Calculated properties

With r2SCAN with HSE06 band edges, we obtain for Al on Mg's site in Bi2MgO6 [P42/mnm] (in equilibrium with the phases into which the crystal would decompose) (remark: further charges may be stable) a defect formation energy ΔHD,q (q = +1, EF = EV) of -1.09 eV.